Simulation summary

formula  space group  case  functional  formation energy [eV]
PbSiC2  P3m1  neutral Si vacancy (site 1 of 2), 32-atom cell, from the pure elements  PBEsol  6.34